Calculated properties

At the r2SCAN+U level, K2FeF5·H2O [C2/c, no. 15] shows a largest on-site spin moment (sphere-integrated) of 4.07 μ_B.
At the r2SCAN level, Au7Gd3Sn3 [P63/m, no. 176] shows a largest on-site spin moment (sphere-integrated) of 7.07 μ_B.
According to r2SCAN+U, Ca2O6TaW [P21/m, no. 11] has a largest on-site spin moment (sphere-integrated) of 1.35 μ_B and a ΔE (lowest non-altermagnetic order minus lowest altermagnetic order) of -12 meV per magnetic atom.
At the r2SCAN+U level, KO24P7V4 [P-1, no. 2] shows a largest on-site spin moment (sphere-integrated) of 1.53 μ_B.
According to r2SCAN+rVV10, Cl6KOs [C2/c, no. 15] has a largest on-site spin moment (sphere-integrated) of 1.62 μ_B and a ΔE (lowest non-altermagnetic order minus lowest altermagnetic order) of -11 meV per magnetic atom.
According to r2SCAN+U, Ca2O6TiV [C2/m, no. 12] has a largest on-site spin moment (sphere-integrated) of 0.76 μ_B.
According to r2SCAN+U+rVV10, Br8Fe2Tl3 [P1, no. 1] has a largest on-site spin moment (sphere-integrated) of 3.87 μ_B.
At the r2SCAN level, LaYCo2 [Amm2] shows a largest on-site spin moment (sphere-integrated) of 1.58 μ_B.
At the r2SCAN level, BaCm(CO3)2F [R-3m, no. 166] shows a largest on-site spin moment (sphere-integrated) of 6.40 μ_B.
At the r2SCAN level, Bi2MoTi6 [P-62m, no. 189] shows a largest on-site spin moment (sphere-integrated) of 0.42 μ_B.
At the r2SCAN level, Mg2MnN4V [Pmn21, no. 31] shows a largest on-site spin moment (sphere-integrated) of 3.04 μ_B and a ΔE (lowest non-altermagnetic order minus lowest altermagnetic order) of -0.4 meV per magnetic atom.
According to r2SCAN, CrZr5 [P4/mmm, no. 123] has a largest on-site spin moment (sphere-integrated) of 3.65 μ_B.
According to r2SCAN, half-Heusler GdPtSb has a largest on-site spin moment (sphere-integrated) of 7.04 μ_B.
At the r2SCAN+U level, F6MoTi [C2/m, no. 12] shows a largest on-site spin moment (sphere-integrated) of 1.73 μ_B.
According to r2SCAN+rVV10, GdTe2 [P4/nmm, no. 129] has a largest on-site spin moment (sphere-integrated) of 7.05 μ_B.
According to r2SCAN+rVV10, C12H16Cu3N16O2 [C2/m, no. 12] has a largest on-site spin moment (sphere-integrated) of 0.63 μ_B.
According to r2SCAN, CoCuZr4 [P4/mcc, no. 124] has a largest on-site spin moment (sphere-integrated) of 0.20 μ_B.
At the r2SCAN+U level, Sr2HfVO6 [C2/m] shows a largest on-site spin moment (sphere-integrated) of 0.77 μ_B.
At the r2SCAN level, quaternary Heusler MnFeCoGa [F-43m] shows a largest on-site spin moment (sphere-integrated) of 3.17 μ_B.
At the r2SCAN+U level, CrMgO8P2Sr [P-1, no. 2] shows a largest on-site spin moment (sphere-integrated) of 3.04 μ_B.
At the r2SCAN level, CoGaMo [I4mm, no. 107] shows a largest on-site spin moment (sphere-integrated) of 1.05 μ_B.
According to r2SCAN+U, Rb3AcPu2O9 [C2] has a largest on-site spin moment (sphere-integrated) of 2.04 μ_B, an average spin splitting in the highest 1 eV of occupied states of 0.032 eV, a splitting between spin-up and spin-down bands averaged over the bottom 1 eV of empty states of 0.025 eV and a ΔE (lowest non-altermagnetic order minus lowest altermagnetic order) of 1.7 meV per magnetic atom.
According to r2SCAN, Cr2Ir2Ni [C2/m, no. 12] has a largest on-site spin moment (sphere-integrated) of 2.37 μ_B.
At the r2SCAN level, BaF6Zn [R-3m, no. 166] shows a largest on-site spin moment (sphere-integrated) of 0.44 μ_B.